Calculated properties

Calculations on Ga7AlAs7P [#160] with r2SCAN yield an electron band mass of 0.08 mₑ.